DFT results

crystal	space group	method	result
NaCmTe2	R-3m, rhombohedral	r2SCAN+rVV10	band centre from the valence band top (filled shells, Te 5p) -1.70 eV
CuGa3Rh4	Pmmm, orthorhombic	r²SCAN	absorption of a small sphere in water (400 to 700 nm) 16 μm²/μm³; absorption of a small sphere in water (700 to 1350 nm) 5.6 μm²/μm³
AuNa5O2Se	P4/mmm, tetragonal	r2SCAN shifted to the HSE06 gap	refractive index at 589 nm (across c) 1.88; refractive index at 589 nm (along c) 2.00
AgAlCaF6	P-31c, trigonal	r2SCAN shifted to the HSE06 gap	refractive index at 589 nm (across c) 1.47; refractive index at 589 nm (along c) 1.45